Calculations on BaCu2Pt3 [P6/mmm, no. 191] with LDA yield a bulk elastic modulus of 161 GPa.

Calculations on Bi2Te3-type indium(III) telluride with rVV10 yield a mean density of states in a window of roughly ±0.2 eV centred on EF of 0.311 states/eV per atom.